* wurtzite GaN [P63mc], Au on Ga's site, charge 0, spin 1, about Cs symmetry, nucleus: Au with 4 N at 2.12 to 2.20 Å, part of the defect and with the most spin: PBEsol on HSE06 geometries (remark: transition-metal guests' couplings missed their lab check; the ground state is unsure; the orbital term is left out, and may be large) ¹⁹⁷Au isotropic hyperfine coupling constant -37.2 MHz, axial hyperfine constant b of the ¹⁹⁷Au nucleus (where A∥ = a + 2b) -5.13 MHz
* boron carbide [Cm], Au interstitial defect: G0W0 from r2SCAN + r2SCAN relaxation energies (remark: a lower state may be missing; spin-orbit coupling matters here, and is left out; less sure for a partly filled d or f shell; a charge may not be stable; an unsure finite-size correction; the host's gap may be too narrow; not converged with the cell's size; not checked against measurements) transition level ε(2+/+) measured from the VBM -0.15 eV
* Ge–H bond scission by NH2O⁻(aq) in the SiGe model cluster GeH(SiH3)2–H, 3 further explicit waters, etchant at 1 mol/L, direct path with no adduct: PBE0-D3(BJ)/SMD//B3LYP-D4 (remark: this method missed its lab check) G(reactant complex) − G(separated reactants) at 25 °C 28.2 kJ mol⁻¹, ΔG(separated reactants → TS) at 25 °C for Ge–H rupture accompanied by Ge–O formation and 2 H transfers 124.1 kJ mol⁻¹, product-complex free energy at 25 °C, referenced to the free reactants 38.8 kJ mol⁻¹
* interstitial O near the interface of orthorhombic Hf0.5Zr0.5O2(100) on amorphous Al2O3, 0.6 Å into the orthorhombic Hf0.5Zr0.5O2 from interface 1, bonded to 1 Hf + 1 O + 1 Zr at charge 0, bonded to 2 Al + 1 Hf + 1 Zr at charge -2: HISS (remark: one site in one model; a metastable level in HSE06; the defect moves or rebonds away from this site; its depth differs with its charge; the same calculation in HSE06 missed its lab check) E_t − E_V (-1/-2, o-Hf0.5Zr0.5O2) 2.65 eV
* the gas-phase protolysis SiH3N(CH3)2 + CH3CH(CH3)OH → SiH2(N(CH3)2)(OCH(CH3)2) + H2: ωB97X-D3(BJ) reaction entropy ΔS_r (298 K, 1 bar) -65.4 J/(mol K), zero-point energy difference (products minus reactants) -15.6 kJ mol⁻¹
* corundum (alumina), Ru substituting for Al, charge -2, spin 1/2, about C1 symmetry, nucleus: Ru with 6 O at 2.10 to 2.30 Å, part of the defect and with the most spin: PBEsol on HSE06 geometries (remark: not checked against measurements; this charge is never the stable one) ¹⁰¹Ru quadrupole coupling constant C_Q -147 MHz
* polar orthorhombic (Pca21) HfO2 with Sc on 12.5% of the cation sites and compensating vacancies on 3.12% of the O sites, (111) film at +2% biaxial strain, one quasi-random Hf28Sc4O62 cell, uniform polarization reversal through the tetragonal structure: GGA-PBEsol (remark: the same calculation in r2SCAN+rVV10 missed its lab check; the tetragonal structure is distorted; real films switch at far lower fields) intrinsic coercive field from the maximum slope of the switching path, forward 13.2 MV/cm, intrinsic coercive field from the maximum slope of the switching path, backward 19.1 MV/cm
* bare (010) surface of NiSi (space group Pnma, b < a and b < c), N atom (bonded to 2 C and Si, and to Si of the surface) of intact adsorbed SiH3(NMe2), coverage 0.89 per nm²: RPBE ΔSCF on r2SCAN+rVV10 geometries (remark: its lab check passed, but had no case like this; the thin slab distorts; the surface is metastable, as it has a lower form) N 1s core-level binding energy relative to E_F (calibrated against one experimental peak) 400.07 eV
* (0001) surface of α-quartz SiO2 with 9.7 geminal silanols per nm², after 6.3 OH/nm² have been substituted by Cl, one impact of a neutral 25 eV Ar atom, incident along the normal, aimed at a point 0.1 Å from the highest Si atom, on a line that passes 1.97 Å from Cl 2.7 Å above the top and 1.32 Å from H 1.7 Å above the top, slab at 0 K, at the moment of the greatest force on the projectile: r2SCAN+rVV10 on r2SCAN geometries (remark: not checked against measurements; one trajectory, not a mean) system potential energy measured from that of the unperturbed target and the free projectile 11.39 eV
* cristobalite-like GeSe2 [I-42d], Ru on Ge's site: DD-RSH-CAM nearest-neighbour distance d_NN of Ru (neighbour: Se), charge +1 2.29 Å, Δr(Ru) from the lattice site, q = +1 0.02 Å, nearest-neighbour distance d_NN of Ru (neighbour: Se), charge 0 2.31 Å, Δr(Ru) from the lattice site, q = 0 0.01 Å, nearest-neighbour distance d_NN of Ru (neighbour: Se), charge -1 2.34 Å, Δr(Ru) from the lattice site, q = -1 0.27 Å
* H/W(110) at a coverage of 4.7 atoms/nm², recoil ejection of WH from the surface, kick along the outward normal to the group WH as a whole with ligands that it shared with its neighbours, which has 10 W-W, 1 W-H and 2 H-W bonds to the surface and whose W lies 1.11 Å below the highest atom, 0.85 nm² cell at 0 K, one trajectory after a recoil of 11.4 eV, the departing fragment being the kicked atoms with any ligands that hung on them, less any that have broken away: r2SCAN molecular dynamics sum of the atomic-sphere magnetic moments of the departing fragment at 164.76 fs 4.36 μ_B, sum of the atomic-sphere magnetic moments of the departing fragment at 217.18 fs 4.49 μ_B, sum of the atomic-sphere magnetic moments of the departing fragment at 277.25 fs 4.53 μ_B
* gallium arsenide [F-43m], H interstitial at the As-core Lomer dislocation, Burgers vector 1/2⟨110⟩, line along ⟨110⟩, glide plane (001), core structure: 5/7 ring, one defect per 16.0 Å of line: r2SCAN meta-GGA (remark: this method missed its lab check in Si; may be much too strong, as the cell's other dislocations add to the shear; includes the potential of a charged line, which depends on the cell; the crystal between the cell's cores is strongly sheared) defect–dislocation interaction energy at defect charge q = +1, with attraction counted as positive 0.37 eV, defect–dislocation interaction energy at defect charge q = -1, with attraction counted as positive 1.43 eV
* amorphous In-Ga-Zn oxide (In:Ga:Zn = 1:1:2), Ga atom (bonded to 4 O; 3.59 Å from the defect) at interstitial H (charge -1; as H on metal; nearest metals Zn at 1.7 Å, In at 2.0 Å, In at 2.8 Å, Zn at 3.1 Å and Ga at 3.4 Å): HSE06 on r2SCAN geometries (remark: such values missed their lab check; a learned potential made the glass; usually not the lowest form at this charge) C_Q (e²qQ/h) of ⁷¹Ga -18.8 MHz
* a shorted capacitor of wurtzite Al0.67Sc0.33N (0001) between Mo(110) electrodes, 8 cation planes thick, ordered alloy with zigzag chains of the rarer cation, bcc Mo strained to fit the film, single domain, with Ti in place of the metal of the electrode's first plane at its top interface, polarized toward the top interface: PBEsol on r2SCAN+rVV10 geometries (remark: the same calculation in HSE06 missed its lab check; an interface reacted) electron barrier height for polarization directed away from the interface 0.83 eV, electron Schottky barrier height with polarization pointing toward the interface 0.65 eV, hole SBH at the interface on the tail side of the polarization vector 1.98 eV, hole barrier Φ_h at the interface with positive bound polarization charge 2.16 eV
* a shorted capacitor of wurtzite Al0.67Sc0.33N (0001) between VN(001) electrodes, 8 cation planes thick, ordered alloy with zigzag chains of the rarer cation, rock-salt VN strained to fit the film, abrupt single-domain model: LDA on r2SCAN+rVV10 geometries (remark: not checked against measurements; sensitive to spin) out-of-plane E-field in the film (negative if depolarizing) -3.9 MV/cm
* fourth transition state in the aqueous cleavage of the Si-N bond of Si(NH2)F2-N(SiH3)2 (a cluster model of silicon nitride) by HF with H3PO4, 3 further explicit waters, etchant at 1 mol/L, its parts already together, associative path; at this point: Si-N breaks: B3LYP-D4/C-PCM length of the Si–N bond to the leaving group 3.165 Å, magnitude of the imaginary wavenumber 54 cm-1
* YAG (YAG), N substituting for O: DD-RSH-CAM nearest-neighbour distance d_NN of N (neighbour: O), charge +3 1.24 Å, Δr(N) from the lattice site, q = +3 0.75 Å
* diffusion of the pair of substitutional Si and a vacancy on Ni sites along the Σ7 (321)[-111] symmetric tilt grain boundary in CsCl-type NiAl: GGA-PBEsol (remark: not checked against measurements; a path might leave an antisite behind) barrier height for diffusive migration along [-111] 1.97 eV, barrier height for diffusive migration along [1-45] 2.32 eV
* amorphous Al2O3/amorphous InGa3Zn2O8 heterostructure, Al atom (bonded to 4 O at 1.76 to 2.02 Å and 1 S at 2.26 Å; bonded to the added S; 0.1 Å into the amorphous InGa3Zn2O8 from the interface) at an O vacancy with added S (charge 0; 0.6 Å into the amorphous Al2O3 from the interface) in a stack: HSE06 ΔSCF (remark: atoms' shifts narrowly missed their lab check; one small model of the interface; includes a wider rearrangement of the stack; the frozen core made Al's shifts 12% off in test molecules) Al 2p core-level shift relative to the same atom in the defect-free structure -0.05 eV
* aluminum [Fm-3m], kink on the close-packed B-type step (triangular microfacet) on the (111) surface, unreconstructed, from the vicinal (9 11 5) surface with kinks 7.1 Å apart and terraces 8.2 Å wide, for the Al atom with 10 neighbours within 3.41 Å: GGA-PBEsol outward relaxation perpendicular to the vicinal surface relative to the bulk-terminated position 0.18 Å, average change from bulk in the lengths of bonds to neighboring atoms 0.8 %
* hydroxylated monoclinic HfO2(-111) with terminal and bridging OH densities of 2.3 and 2.3 nm⁻² respectively, band of the symmetric C-H stretch of CH3 bonded to Al (one mode per cell) at the reacting site after the step O-H* + AlMe3 → O-AlMe2* + CH4, 1.3 nm² cell: r2SCAN+rVV10 (remark: the product may have lower forms) bond length averaged over the stretching bonds 1.097 Å, longitudinal interatomic force constant (Cartesian IFC) of the bond 29.5 eV/Å²
* rhodium aluminide [Pm-3m], S interstitial migration, at the highest saddle for diffusion in three dimensions, S next to 4 Al and 2 Rh: r2SCAN meta-GGA shortest sulfur-aluminum distance 2.07 Å, shortest sulfur-rhodium distance 2.12 Å, distance from S to the nearest ideal Al lattice site 1.55 Å, jump length λ of the sulfur atom 1.41 Å
* Mg on Ru's site in amorphous Ru72B28, mean over sites: r2SCAN meta-GGA (remark: a learned potential made the glass) net Bader charge of Mg 1.61 e, Bader atomic volume of Mg 4.7 Å^3, Mg magnetic moment 0 μ_B, nearest-neighbor distance of Mg 2.34 Å
* platinum dialuminide [Fm-3m], O interstitial migration, under 1 bar each of H2O and H2, as if the solution stayed dilute and no compound formed: PBEsol + harmonic transition-state theory on rescaled r2SCAN geometries and vibrations (remark: not checked against measurements; the lowest interstitial has a host atom off its site, which may take a high barrier to reach; in the undisturbed crystal it would dissolve less, bind to vacancies more strongly and perhaps move faster; reaching this path from the most stable site may cost more) log10 permeability in atoms/(m·s) at 100 °C 6.2